DFT results

Cu$_2$Al$_2$S$_2$TeSe [P1, no. 1]
functional: WC
remark: doubtful: it includes the strain energy of another functional's geometry
formation energy: -0.61 eV per atom

In$_3$B$_2$P$_4$Sb [R3m, no. 160]
functional: PBEsol
formation energy: 0.10 eV per atom